Q: What does DFT-r2SCAN give for (110)-twinned MnP-type NiSi with Ni replaced by Mn at the twin boundary (solute concentration per unit boundary area: 2.94 nm⁻²)?
A: The shortest Mn-Si distance is 2.31 Å, the shortest Mn-Ni distance is 2.58 Å, the Bader charge of the Mn solute is 0.25 e and the expansion normal to the boundary, relative to the clean one is 0.03 Å.

Q: What does r2SCAN+rVV10//rev-vdW-DF2 give for the formation of RhO* and chd* from RhO(chd)* on the Rh(111) facet (chd: 1,3-cyclohexadiene) (remark: this method puts whole depositions too far uphill; the slab's lower magnetic state isn't used)?
A: The reaction energy (each species adsorbed separately) is 0.21 eV.

Q: What does r2SCAN+rVV10 give for a substrate-free ZrO2 film with a thickness of 6 cation layers, cut parallel to the (001) plane of the polar Pca21 crystal (polar axis c, with 1 × (O²⁻ added on the positive face and O²⁻ taken off on the negative face) per 27 Å² cell, faces named by its polarization as cut) (remark: not checked against measurements; the film left that phase as it relaxed, and what it became depends on the search; the k-mesh can miss a band edge)?
A: The ionisation energy (polarization's positive face) is 7.06 eV, the ionisation energy (polarization's negative face) is 7.33 eV, the electron affinity (polarization's positive face) is 3.09 eV, the electron affinity (polarization's negative face) is 3.36 eV and the computed band gap (counting any surface states) is 3.97 eV.

Task: estimate the r2SCAN ΔSCF on r2SCAN+rVV10 geometries result for an N atom (in N2; bonded to N, and to Ru of the surface) of reacted N2O (split into N2 (on Ru) and O (on Al and Ru)) on bare RuAl(110) (coverage 1.00 per nm²) (remark: its lab check passed, but had no case like this; other products may be lower).
Answer: core-level N 1s binding energy (from the Fermi level, calibrated to one measured line) 400.33 eV

Task: estimate the transition-state theory on rev-vdW-DF2//r2SCAN+rVV10 result for the reaction N-H* + Ru(EtCp)2 → N-Ru(EtCp)* + EtCpH (Ru(EtCp)2 = bis(ethylcyclopentadienyl)ruthenium) at a full inhibitor layer of 1,2,4-triazole (bound by triazole + NH2* → C2H2N3* + NH3; 3.4 per nm²), less one molecule per cell, on a-Si3N4 slab terminated by NH2 (4.3 nm⁻²) and NH (4.3 nm⁻²) (10 Pa gas pressure, 1.16 nm² cell) (remark: not checked against measurements; its edge-sharing tetrahedra may be unusually reactive; one patch of a glass that a learned potential made; the slab has a lower form; with estimated vibrations).
Answer: log10 of the net rate per site in s⁻¹, ignoring competing reactions (150 °C) -26.1, log10 of the net rate per site in s⁻¹, ignoring competing reactions (250 °C) -21.4 and log10 of the net rate per site in s⁻¹, ignoring competing reactions (350 °C) -18.2

Task: estimate the ωB97X-D3(BJ) result for gaseous PbO2⁺ (doublet, rearranged, cation of: lead dioxide).
Answer: harmonic wavenumber (mode 1 of 3 in ascending order) 401 cm-1, harmonic wavenumber (mode 2 of 3 in ascending order) 427 cm-1 and harmonic wavenumber (mode 3 of 3 in ascending order) 1230 cm-1

Task: estimate the rev-vdW-DF2 result for Co interstitial inside the layer of free-standing monolayer 2H-MoTe2 (remark: not checked against measurements).
Answer: binding energy of the free neutral atom to the sheet (positive if bound) 3.89 eV

Q: What does ωB97M-V//ωB97X-D3(BJ) give for the homogeneous gas reaction WO2Cl2 + H2 → WH(O)(OH)Cl2 (addition route) (remark: not checked against measurements)?
A: The activation enthalpy at 298 K (from separated reactants, singlet path) is 152.7 kJ/mol.

Task: estimate the r2SCAN+rVV10//rev-vdW-DF2 result for N2* → 2 N* on the Si-terminated (111) surface of NiSi2 (remark: the same calculation in rev-vdW-DF2 missed its lab check; the surface itself rearranges; a much lower path may exist).
Answer: activation barrier from the adsorbed reactant 3.17 eV and energy of the transition state relative to the gas-phase reactant 3.08 eV

Task: estimate the DFT (LDA) result for wurtzite Al0.67Sc0.33N with La on 16.7% of the cation sites ((0001) film at 0% biaxial strain, one quasi-random Al24Sc16La8N48 cell, uniform polarization reversal through the layered hexagonal structure) (remark: not checked against measurements).
Answer: switching barrier 215.9 meV per formula unit, energy of the reversed state relative to the start, with the dopants left in place 2.7 meV per formula unit and spontaneous polarization (half the charge switched along c) 94.5 μC/cm²

Task: estimate the r2SCAN with spin–orbit coupling result for khatyrkite (Al2Cu) (remark: not checked against measurements).
Answer: product ρλ of resistivity and mean free path (constant mean free path, along a) 8.43 ×10⁻¹⁶ Ω m², product ρλ of resistivity and mean free path (constant mean free path, along c) 6.83 ×10⁻¹⁶ Ω m² and product ρλ of resistivity and mean free path (constant mean free path, averaged over directions) 7.82 ×10⁻¹⁶ Ω m²

Q: What does DLPNO-CCSD(T)/CBS//B3LYP-D4 plus ωB97M-V/SMD solvation give for the aqueous cleavage of the Si-C bond of Si(OH)3-C≡CH (a cluster model of a low-k film, as made or after a plasma) by water (associative route in pure H₂O, 3 explicit waters in addition to the reactants) (remark: this method missed its lab check; the change with temperature is unreliable)?
A: The log10 of the Eyring rate per bond in s⁻¹ (80 °C, in pure water) is -6.1 and the log10 of the Eyring rate per bond in s⁻¹ (160 °C, in pure water) is -4.3.